First-principles data

[PBEsol ΔSCF on r2SCAN+rVV10 geometries] p(2×2) asymmetric-dimer reconstruction of clean Si(100), Si atom (in C3H9OSi; bonded to O and 3 C) of reacted SiMe3(OMe) (split into C3H9OSi (on Si) and CH3 (on Si)), θ = 0.85 nm⁻² (remark: its lab check passed, but had no case like this; other products may be lower): Si 2p3/2 core ionization energy (relative to the vacuum level of the surface with no adsorbate, calibrated using one experimental peak) = 105.86 eV, ΔEB(Si 2p3/2) relative to the substrate line = 1.52 eV